Computed values

Within r2SCAN+rVV10, the reaction O-Zr(C5H5)(NMe2)2* + NH3 → O-Zr(NH2)(NMe2)2* + CpH (co-reactant's ligand exchange; following O-H* + ZrCp(NMe2)3 → O-Zr(C5H5)(NMe2)2* + HNMe2; the grafted Zr is bonded to one O of the surface) on (101) surface of α-cristobalite SiO2 with 4.9 Q³ silanols per nm² (A_cell = 1.63 nm²) (remark: not checked against measurements) is found to have a reactant adsorption energy (negative if bound) of -0.70 eV, an E(separated products) − E(separated reactants) of 1.11 eV, a net energy change from isolated reactants to isolated products at the most favorable site examined of 1.04 eV, a reaction energy from isolated reactants to adsorbed products (before desorption) of 0.58 eV and an energy of desorption of the volatile reaction product of 0.53 eV.